At the HISS level, an O vacancy with added S near the interface of amorphous HfO2 on amorphous InGa3Zn2O8 (0.7 Å into the amorphous InGa3Zn2O8 from interface 1) (remark: one site in one model; shallow levels aren't counted; includes a wider rearrangement of the stack) shows a stable charge state at the VBM of amorphous InGa3Zn2O8 of 4 e and an equilibrium charge state at EF = EC in a-InGa3Zn2O8 of 0.00 e.
According to HSE06, oxygen vacancy near the a-Al2O3/a-InGa3Zn2O8 interface (d = 5.0 Å from interface 1 into a-InGa3Zn2O8, first shell 2 Ga / 2 Zn) (remark: one site in one model; shallow levels aren't counted; includes a wider rearrangement of the stack; a lower structure may be missing) has a stable charge state at the VBM of amorphous InGa3Zn2O8 of 2 e and an equilibrium charge state at EF = EC in a-InGa3Zn2O8 of 0.00 e.